Simulation summary

## δ-tantalum mononitride
PW91 results
remark: doubtful
total DOS at the Fermi energy: 0.368 states/eV per atom

## Co2 Si2 Zr1 in I4/mmm, tetragonal, +1.5% biaxial strain in the (001) plane
r2SCAN results
total DOS at the Fermi energy: 0.468 states/eV per atom

## Mo2 O6 Rb1 Y1 in P4/mmm, tetragonal, on the lattice of RbYV2O6
PBE results
total DOS at the Fermi energy: 0.321 states/eV per atom

## Mn3 Pt1 in P63/mmc, hexagonal, +1.5% uniaxial strain along [1-100]
PBE results
remark: doubtful
total DOS at the Fermi energy: 0.488 states/eV per atom